Simulation summary

| Crystal | System | Theory | Remark | Result |
|---|---|---|---|---|
| In at the fcc Cu Σ13 (510)[001] symmetric tilt boundary | one solute atom per 0.98 nm² | GGA-PBEsol | only its sign in r2SCAN was checked against measurements | free-surface minus interface segregation energy per solute atom (Rice-Wang, negative = embrittling), with the solute at its as-cleaved surface site -0.01 eV |
| F interstitial at the coincidence interface between tetragonal MoSi$_{2}$(110) and N-terminated TaN(0001) (WC structure) | one solute atom per 0.71 nm², matched at 4:9 surface cells, rotated by 0.1°, TaN strained by 2.8% and 2.5% | r²SCAN | this method missed its lab check; an idealized interface, with no sites tried inside the TaN; the fracture surfaces are metastable; the host has moments that may be an artifact | free-surface minus interface segregation energy per solute atom (Rice-Wang, negative = embrittling), with the solute on the TaN fracture surface -3.31 eV; ΔW$_{sep}$/A, solute on the TaN fracture surface -0.75 J/m^2 |
| substitutional Ru on Mo sites at the MoSi$_{2}$(110)/TiN(111) interface (tetragonal MoSi$_{2}$, Ti-terminated TiN) | one solute atom per 0.71 nm², matched at 4:9 surface cells, rotated by 0.1°, TiN strained by 0.9% and 0.6% | r²SCAN | this method missed its lab check; an idealized interface, with no sites tried inside the TiN; the conductor would break within itself first | free-surface minus interface segregation energy per solute atom (Rice-Wang, negative = embrittling), with the solute on the MoSi$_{2}$ fracture surface -0.83 eV; ΔW$_{sep}$/A, solute on the MoSi$_{2}$ fracture surface -0.19 J/m^2 |
| Zr at the Σ13 (31$\bar{4}$0)[0001] STGB in hcp Ru | one solute atom per 0.83 nm² | GGA-PBEsol | only its sign in r2SCAN was checked against measurements | change in ideal work of separation per segregant atom, Rice-Wang thermodynamic model, segregant at its most favourable site on either fracture surface (negative if embrittling) -0.26 eV |
| nickel at the coincidence-lattice interface between Cu(111) and the C-terminated ($\bar{1}$$\bar{1}$$\bar{1}$) face of cubic 3C-SiC | one solute atom per 0.72 nm², matched at 13:9 surface cells, rotated by 13.9°, SiC strained by -1.4% and -1.4% | r²SCAN | this method missed its lab check; an idealized interface, with no sites tried inside the SiC; includes a transfer of charge that parted faces wouldn't have | free-surface minus interface segregation energy per solute atom (Rice-Wang, negative = embrittling), with the solute on the SiC fracture surface 0.09 eV; ΔW$_{sep}$/A, solute on the SiC fracture surface 0.02 J/m^2 |
| C incorporated on the Si sublattice where Si-terminated CoSi$_{2}$(111) meets Ti(0001) in a coincidence lattice | one solute atom per 0.86 nm², matched at 7:12 surface cells, rotated by 10.9°, Ti strained by -2.2% and -2.2% | r²SCAN | this method missed its lab check; an idealized interface, with no sites tried inside the Ti; the partner has distorted; the fracture surfaces are metastable; the host has moments that may be an artifact; the interface was relaxed in a higher electronic state; a lower, rearranged form isn't counted; the conductor would break within itself first | Rice-Wang change in work of separation per solute atom, solute on the Ti fracture surface (negative if embrittling) 0.23 eV |
| interstitial H at the (114)[1-10] symmetric tilt grain boundary in C11b MoSi2 | one solute atom per 0.81 nm² | RPBE | not checked against measurements; the fracture surfaces are metastable | change in ideal work of separation per segregant atom, Rice-Wang thermodynamic model, segregant at its most favourable site on either fracture surface (negative if embrittling) -0.83 eV |
| Ge at the Cu(111)/β-Si$_{3}$N$_{4}$(0001) coincidence interface | one solute atom per 0.50 nm², matched at 9:1 surface cells, rotated by 0°, Si3N4 strained by -0.3% and -0.3% | r²SCAN | this method missed its lab check; an idealized interface, with no sites tried inside the Si3N4; the fracture surfaces are metastable; the conductor would break within itself first; holds only for this coverage, as the guest rebuilds the face; includes a transfer of charge that parted faces wouldn't have | free-surface minus interface segregation energy per solute atom (Rice-Wang, negative = embrittling), with the solute on the Si$_{3}$N$_{4}$ fracture surface -0.09 eV; ΔW$_{sep}$/A, solute on the Si$_{3}$N$_{4}$ fracture surface -0.03 J/m^2 |
| Y at the bcc Mo Σ19 (116)[1$\bar{1}$0] symmetric tilt boundary | one solute atom per 0.61 nm² | RPBE | only its sign in r2SCAN was checked against measurements | change in ideal work of separation per segregant atom, Rice-Wang thermodynamic model, segregant at its most favourable site on either fracture surface (negative if embrittling) -0.74 eV |
| interstitial F atom at the Σ5 (210)[001] symmetric tilt boundary of fluorite-structured NiSi$_{2}$ | one solute atom per 1.30 nm² | RPBE | not checked against measurements; it's nearly two separate defects in one place; the cut leaves faces that lie above the crystal's plain ones; a host atom has crossed to the other face | free-surface minus interface segregation energy per solute atom (Rice-Wang, negative = embrittling), with the solute at its as-cleaved surface site -0.70 eV |
| B interstitial at the tetragonal-MoSi$_{2}$(110)/Ru(0001) CSL interface | one solute atom per 1.24 nm², matched at 7:19 surface cells, rotated by 4.2°, Ru strained by 1.6% and 1.3% | r²SCAN | this method missed its lab check; an idealized interface, with no sites tried inside the Ru; the conductor would break within itself first | Rice-Wang change in work of separation per solute atom, solute on the Ru fracture surface (negative if embrittling) -0.58 eV; change in work of separation per unit area (solute on the Ru fracture surface) -0.08 J/m^2 |
| Ti at the Ir(111)/β-Si$_{3}$N$_{4}$(0001) coincidence interface | one solute atom per 1.60 nm², matched at 25:3 surface cells, rotated by 30°, Si3N4 strained by 3.2% and 3.2% | GGA-PBEsol | the same calculation in r2SCAN missed its lab check; an idealized interface, with no sites tried inside the Si3N4; the fracture surfaces are metastable; includes a transfer of charge that parted faces wouldn't have | free-surface minus interface segregation energy per solute atom (Rice-Wang, negative = embrittling), with the solute on the Si$_{3}$N$_{4}$ fracture surface 2.31 eV |
| Mn substituting for Si at the coincidence interface of tetragonal WSi2(110) with Si-terminated 3C-SiC(111) | one solute atom per 0.71 nm², matched at 4:9 surface cells, rotated by 0.2°, SiC strained by -1.7% and -2.5% | GGA-PBEsol | the same calculation in r2SCAN missed its lab check; an idealized interface, with no sites tried inside the SiC; includes a transfer of charge that parted faces wouldn't have | free-surface minus interface segregation energy per solute atom (Rice-Wang, negative = embrittling), with the solute on the SiC fracture surface 1.45 eV |
| Cr at the coincidence interface of Mo(110) with Si-terminated 3C-SiC(111) | one solute atom per 0.84 nm², matched at 6:5 surface cells, rotated by 19.5°, SiC strained by 2.3% and 0.2% | r²SCAN | this method missed its lab check; an idealized interface, with no sites tried inside the SiC | Rice-Wang change in work of separation per solute atom, solute on the Mo fracture surface (negative if embrittling) -0.17 eV; change in work of separation per unit area (solute on the Mo fracture surface) -0.03 J/m^2 |
| Ru segregant at the N-terminated Mo(110)/TiN(111) coincidence interface | one solute atom per 0.98 nm², matched at 14:13 surface cells, rotated by 0.8°, TiN strained by 0.2% and -2.7% | GGA-PBEsol | the same calculation in r2SCAN missed its lab check; an idealized interface, with no sites tried inside the TiN; the fracture surfaces are metastable | Rice-Wang change in work of separation per solute atom, solute on the Mo fracture surface (negative if embrittling) -0.33 eV |
| Ru substituting for Al at the Σ5 (210)[001] symmetric tilt grain boundary in CsCl-type NiAl | one solute atom per 0.73 nm² | GGA-PBEsol | not checked against measurements | free-surface minus interface segregation energy per solute atom (Rice-Wang, negative = embrittling), with the solute at its as-cleaved surface site 1.50 eV |